First-principles data

Al₃Ga₂N₅ [R3m] by PBEsol => lowest zone-center optical phonon frequency (negative if imaginary) 94.60 cm-1, average high-frequency dielectric constant 5.096, polarization-averaged long-wavelength refractive index 2.257, birefringence (ne − no) -0.004
AlAs₄Ga₅Sb₂ [Pmm2], using the Ga₅AlP₄Sb₂ cell parameters by HSE06 => lowest zone-center optical phonon frequency (negative if imaginary) 48.57 cm-1
In3Ga2P4Sb [R3m] by PBEsol => lowest zone-center optical phonon frequency (negative if imaginary) 26.97 cm-1
CuPdScY [F4̄3m] by SevenNet-0 (machine-learned potential) => lowest zone-center optical phonon frequency (negative if imaginary) 63.36 cm-1